Simulation summary

[MS0] MgPt3O8 [R-3m] (remark: doubtful: it includes the strain energy of another functional's geometry): formation energy per atom = -0.85 eV atom⁻¹
[r²SCAN-L] CsNaHgF₆ [P312] (remark: doubtful: it includes the strain energy of another functional's geometry): formation energy per atom = -1.80 eV atom⁻¹
[SOGGA] Ta2AgF12 [P-1], sheet, 1 layer (remark: doubtful: it includes the strain energy of another functional's geometry): formation energy per atom = -2.73 eV atom⁻¹
[HSE06] Rh₂Ni [P3̄m1] (remark: doubtful: it includes the strain energy of another functional's geometry): formation energy per atom = -0.01 eV atom⁻¹
[MACE-MPA-0 (machine-learned potential)] Sc3ZrO [Cm]: formation energy per atom = -1.23 eV atom⁻¹
[optB86b-vdW] MgSc₂Au₂ [P4/mbm] (remark: doubtful: it includes the strain energy of another functional's geometry): formation energy per atom = -0.72 eV atom⁻¹
[r²SCAN] Ti₂Nb₂GaC₃ [P6₃/mmc]: formation energy per atom = -0.83 eV atom⁻¹
[r²SCAN+rVV10] thallium bromide [Cmcm], 2D slab, 1 layer: formation energy per atom = -0.99 eV atom⁻¹
[r²SCAN] TaTiNb4Ge4 [P4/m]: formation energy per atom = -0.54 eV atom⁻¹
[SevenNet-0 (machine-learned potential)] Cd₈Zn₂SeS₇Te₂ [C2]: formation energy per atom = -0.61 eV atom⁻¹
[HSE06] Y₃Ir [Pnma] (remark: doubtful: it includes the strain energy of another functional's geometry): formation energy per atom = -0.65 eV atom⁻¹
[r²SCAN] Pb₄GeTe₅ [I4]: formation energy per atom = -0.40 eV atom⁻¹
[HSE06] Hf₅Ru₄Zn [P4/mmm] (remark: doubtful: it includes the strain energy of another functional's geometry): formation energy per atom = -0.84 eV atom⁻¹
[PET-OMAD-S (machine-learned potential)] Ba₄Ca₄Zn₃Cd [Cm]: formation energy per atom = -0.14 eV atom⁻¹
[AM05] Ta₇Nb₅Cr₄ [P4̄3m] (remark: doubtful: it includes the strain energy of another functional's geometry): formation energy per atom = 0.07 eV atom⁻¹
[optPBE-vdW] Cd₄ZnSe₂Te₃ [R3m] (remark: doubtful: it includes the strain energy of another functional's geometry): formation energy per atom = -0.49 eV atom⁻¹
[r²SCAN] Rh₂AgSn₂ [P4/mbm]: formation energy per atom = -0.33 eV atom⁻¹
[MACE-MPA-0 (machine-learned potential)] Mg₂ZnO₃ [Cmc2₁]: formation energy per atom = -2.37 eV atom⁻¹
[MACE-MPA-0 (machine-learned potential)] Ti₂SnPtSe₈ [C2/m], 2D slab, 1 layer (remark: doubtful: it includes the strain energy of another functional's geometry): formation energy per atom = -0.67 eV atom⁻¹
[r²SCAN+rVV10] Zr₆FeCo₅ [Cmmm]: formation energy per atom = -0.30 eV atom⁻¹
[r²SCAN+SOC] Ba₂MgAu [R3m] (remark: doubtful: it includes the strain energy of another functional's geometry): formation energy per atom = -0.42 eV atom⁻¹
[vdW-DF3-opt1] CaPt₃PdB [P6/mmm]: formation energy per atom = -0.66 eV atom⁻¹
[PBEsol] AgCuF₆ [R3̄]: formation energy per atom = -1.18 eV atom⁻¹
[N12] La₂Se₃S [Imm2]: formation energy per atom = -1.64 eV atom⁻¹
[BEEF-vdW] La₃Pt₃InGaSn [Pm]: formation energy per atom = -1.02 eV atom⁻¹
[SevenNet-l3i5 (machine-learned potential)] MgZn₄O₅ [Immm]: formation energy per atom = -1.58 eV atom⁻¹
[r²SCAN+D3(BJ)] InSbSSe2 [P3m1]: formation energy per atom = -0.52 eV atom⁻¹
[PBEsol] MgZn₆Ga₂ [Immm]: formation energy per atom = 0.03 eV atom⁻¹
[SevenNet-0 (machine-learned potential)] Ir₅RhSn₈ [P1]: formation energy per atom = -0.34 eV atom⁻¹
[PBEsol] Zr₂PtSi₂Ge [Pmn2₁]: formation energy per atom = -0.88 eV atom⁻¹
[PET-OMat-S (machine-learned potential)] In3Al3N5As [Cm]: formation energy per atom = -0.35 eV atom⁻¹
[HSE06] Ba₃Sr₄ [I4/mmm] (remark: doubtful: it includes the strain energy of another functional's geometry): formation energy per atom = 0.02 eV atom⁻¹